Computed values

crystal  symmetry  system  functional  OOH adsorption energy (BEEF-vdW) [eV]
Ag3Sb  Pmmn  (100) slab, slab: large  BEEF-vdW, on RPBE's structures  3.55